1. ordered Sc2Se1.5Te1.5 (C2, #5): GGA-PBE (remark: doubtful: it includes the strain energy of another functional's geometry) formation energy -1.32 eV/atom
2. KTlAl2F8 (Cmmm, #65): GGA-PBEsol formation energy -3.18 eV/atom
3. Cd3Zn3C2Se2 (Cmm2, #35): GGA-PBE formation energy 0.34 eV/atom
4. CaSrHf2O6 (P4/mmm, #123): SevenNet-0 (machine-learned potential) formation energy -3.34 eV/atom